DFT results

- Zr5CuCd4 [P4/n]: r²SCAN V/N 21.0 Å3/atom
- AsGe₃Ti₂ [Amm2]: r²SCAN mass per unit volume 6.54 g/cm^3, decomposition energy (negative if stable) 195 meV atom⁻¹, E_coh 4.35 eV/atom, N(EF) 0.63 per eV per atom
- Al₃₈N₃₉V [P31m]: r²SCAN rigidity modulus 128 GPa, elastic modulus 320 GPa
- InGa2AlTe4 [P3m1]: r²SCAN+rVV10 bulk modulus 25 GPa